Simulation summary

| Crystal | Case | Theory | Remark | Result |
|---|---|---|---|---|
| amorphous In-Ga-Zn oxide (In:Ga:Zn = 5:1:3) | In atom (bonded to 6 O; 3.92 Å from the defect) at an O vacancy holding two H (charge 0; as two H on metals; the missing O was bonded to 2 In and 2 Zn; nearest metals In at 2.1 Å, Zn at 2.3 Å, In at 2.4 Å, Zn at 2.6 Å and Zn at 3.7 Å) | DFT (r2SCAN) | not checked against measurements; a learned potential made the glass; with the core hole its sign may differ | initial-state In 1s binding-energy shift (relative to its element's mean in the defect-free film) -0.36 eV; initial-state In 1s binding-energy shift (relative to the same atom without the defect) -0.16 eV |
| amorphous In-Ga-Zn oxide (In:Ga:Zn = 3:2:1) | O atom (neighbours Ga at 1.86 Å (which has 4 O), Ga at 1.93 Å (5 O), In at 2.28 Å (6 O), In at 2.37 Å (6 O)), defect-free, quenched sample 8, 1 eV broadening, energy scale calibrated to ZnO's measured peak | LAK with a full core hole on r2SCAN geometries | such values missed their lab check; a learned potential made the glass | onset of the O K-edge absorption (where the cross-section reaches 0.25 Mb) 532.69 eV; centroid of the O K-edge absorption (over 528 to 548 eV) 538.55 eV; peak energy of the O K-edge absorption (1st of 2 peaks) 534.5 eV; peak energy of the O K-edge absorption (2nd of 2 peaks) 536.5 eV |
| amorphous HfO<sub>2</sub> surface with OH at an areal density of 6.7 nm⁻² | surface O atom (bonded to H and Hf, and to Al of the adsorbate; level with the adsorbate-free surface's top heavy atom) beside intact adsorbed Al(NMe2)3, coverage 0.84 per nm² | HSE06 ΔSCF on r2SCAN+rVV10 geometries | its lab check passed, but had no case like this; one small patch, and a learned potential made the glass; at best metastable, as a reacted form is lower | core-level O 1s binding energy (from the vacuum level of the adsorbate-free surface, calibrated to one measured line) 537.44 eV; core-level O 1s binding-energy shift (relative to the substrate's own line) 3.09 eV |
| amorphous multicomponent oxide with In, Ga and Zn cations in a mole ratio of 4:2:3 | O atom (bonded to 3 In and 1 Zn; 2.58 Å from the defect) at an O vacancy holding one H (charge -1; as H on metal; the missing O was bonded to 1 In, 1 Ga and 2 Zn; nearest metals Zn at 1.6 Å, Ga at 1.7 Å, Zn at 2.0 Å, In at 2.6 Å and Zn at 3.2 Å) | DFT (r2SCAN) | not checked against measurements; a learned potential made the glass; it may ionize in a larger cell; metals trap two of the electrons, and in HSE06 such forms are almost never as stable as charge +1; without the cell's charged background, about 0.2 eV higher per unit of positive charge; with the core hole its sign may differ | initial-state O 1s binding-energy shift (relative to its element's mean in the defect-free film) -0.23 eV; initial-state O 1s binding-energy shift (relative to the same atom without the defect) -0.23 eV |